monoclinic RaSi₇N₁₀ (space group Pc) by r²SCAN → calculated Eg^dir 4.90 eV, bandgap calculated with spin–orbit coupling (SOC) 4.69 eV
trigonal HgK₂Cs₃F₉ (space group P3̄m1) by r²SCAN → electron density-of-states effective mass 14 m0, 300 K effective density of conduction-band states NC 1.3e+21 cm^-3, energy offset of the next same-spin conduction band 0.00 eV, energy separation to the opposite-spin conduction band minimum 4.64 eV, hole mass 11 m0, hole density-of-states effective mass 9.6 m0
orthorhombic InNbTi₂ (space group Cmcm) by r²SCAN → N(EF) 0.97 per eV per atom
orthorhombic Ga₂MgLa₈ (space group Immm) by r²SCAN → unscreened Drude ħω_p 2.42 eV, minimum principal-axis bare plasma energy ħω_p,min 2.34 eV, first (lowest) plasmon energy 10.62 eV, quasi-static Q_LSPR (−ε1/ε2) at 633 nm 0.48, solar absorptance of an opaque sample 33 %, light transmittance τv of a 10 nm layer 20 %
triclinic In₂MnSe₃S (space group P1) by r2SCAN+rVV10 → mean Bader basin volume V_Bader of Mn 15.1 Å3, mean Bader basin volume V_Bader of In 20.3 Å3, mean Bader basin volume V_Bader of Se 33.9 Å3, mean Bader basin volume V_Bader of S 30.8 Å3
rhombohedral Hf₂PS (space group R3m) by r²SCAN → minimum Hf–P interatomic distance 2.55 Å, minimum Hf–S interatomic distance 2.64 Å
tetragonal MgLaSi₂ (space group I4₁/amd) by r²SCAN → La 5d partial density of states at the Fermi level per eV per La atom 0.31, La 4f partial density of states at the Fermi level per eV per La atom 0.084, Si 3p partial density of states at the Fermi level per eV per Si atom 0.16
orthorhombic PtF₄ (space group Cmce) by r2SCAN + SOC → spin splitting of the valence band 0.00 meV, valence-band spin-splitting constant 0.00 eV Å, conduction band spin-splitting energy 0.00 meV, conduction band spin splitting parameter αc 0.00 eV Å
orthorhombic NiFe₂ (space group Cmcm) by r²SCAN → elastic modulus c11 222 GPa, elastic modulus c12 147 GPa, elastic modulus c13 198 GPa, elastic modulus c22 262 GPa, elastic modulus c23 115 GPa, elastic modulus c33 263 GPa
TlHgUBr6 (space group P-31c) by r2SCAN+U → calculated electronic band gap 0.78 eV
monoclinic Au₈Cu₂Ni (space group C2/m) by r²SCAN → plasma energy 5.70 eV, rms Fermi velocity ⟨v_F²⟩^(1/2) 7.30 ×10⁵ m/s, λ × ρ0 11.7 ×10⁻¹⁶ Ω m², ħω_p,min 5.43 eV, ωp,max 6.05 eV, electrical resistivity times electron mean free path (ρ·λ) for transport along the best axis 10.7 ×10⁻¹⁶ Ω m²
orthorhombic IrRhV (space group Cmcm) by r²SCAN → resistivity × MFP, worst axis 12.5 ×10⁻¹⁶ Ω m²
triclinic TaTe₄I (space group P1̄) by r2SCAN+rVV10 → mean energy of the filled iodine 5p states measured from the valence band edge -1.83 eV
triclinic C₂₄H₃₀Cl₂N₂O₆ (space group P1̄) by r2SCAN+rVV10 → zz component of the N electric-field-gradient tensor in its principal axis system -6.24 ×10²¹ V/m², (Vxx − Vyy)/Vzz at the N site 0.27, magnitude of CQ(N) 3.09 MHz, N NQR frequency ν_NQR (highest line) 2.53 MHz, zz component of the Cl electric-field-gradient tensor in its principal axis system 34.7 ×10²¹ V/m², (Vxx − Vyy)/Vzz at the Cl site 0.12
monoclinic BiRuY₄ (space group C2/c) by r²SCAN → plasma energy 1.73 eV, rms Fermi velocity ⟨v_F²⟩^(1/2) 2.06 ×10⁵ m/s, λ × ρ0 36.7 ×10⁻¹⁶ Ω m², ħω_p,min 1.11 eV, ωp,max 2.23 eV, electrical resistivity times electron mean free path (ρ·λ) for transport along the best axis 23.2 ×10⁻¹⁶ Ω m²
rhombohedral AgNi₃Si₆ (space group R3̄m) by r²SCAN → 3d orbital population per Ni atom (occupied states) 8.9, centroid of the occupied Ni 3d PDOS (EF = 0) -3.72 eV, 4d orbital population per Ag atom (occupied states) 9.7, centroid of the occupied Ag 4d PDOS (EF = 0) -5.36 eV, 3p orbital population per Si atom (occupied states) 2.9, centroid of the occupied Si 3p PDOS (EF = 0) -4.91 eV
orthorhombic ordered Hf₀.₅Zr₀.₅CoH₃ (space group Amm2) by r²SCAN → N(EF) 0.27 per eV per atom
trigonal MnRb₂TeO₆ (space group P3̄1c) by r2SCAN+U → spacing between the uppermost valence band and the next one of like spin 0.00 eV
orthorhombic CaSF (space group Cmce) by HSE → calculated Eg^dir 3.26 eV, bandgap calculated with spin–orbit coupling (SOC) 2.42 eV
orthorhombic Ga₃Rh₂Mg (space group Cmmm) by r²SCAN → plasma energy 5.85 eV, rms Fermi velocity ⟨v_F²⟩^(1/2) 8.88 ×10⁵ m/s, λ × ρ0 13.6 ×10⁻¹⁶ Ω m², ħω_p,min 5.33 eV, ωp,max 6.68 eV, electrical resistivity times electron mean free path (ρ·λ) for transport along the best axis 11.8 ×10⁻¹⁶ Ω m²
rhombohedral RuZr₃S₆ (space group R3̄) by r²SCAN → E_f -1.55 eV per atom
hexagonal CoFePaH₆ (space group P6̄m2) by r²SCAN → net magnetization 0.22 T, spin polarization of the density of states at the Fermi level -69 %
rhombohedral LiGe₃SbTe₅ (space group R3m) by r2SCAN+rVV10 → minimum Ge–Te interatomic distance 2.85 Å, minimum Li–Te interatomic distance 2.92 Å, minimum Sb–Te interatomic distance 3.03 Å
RhHf3S6 (space group R-3) by r²SCAN → bulk modulus B 71 GPa